rev-vdW-DF2 gives the reaction RhI* → Rh* + I* on Si-terminated MnP-type RhSi(011) (axes b < a < c) a d_TS(Rh-I), breaking bond of 3.85 angstrom, an imaginary frequency of the transition state (magnitude, rigid slab) of 23 cm⁻¹, a Q_ads^TS (Bader, net) of -0.99 e and a ZPVE correction to the forward barrier height of -0.01 eV.